{"compound": "La5N4As", "space_group": "C2/m", "method": "DFT-PBEsol", "E_form [eV/atom]": -1.3}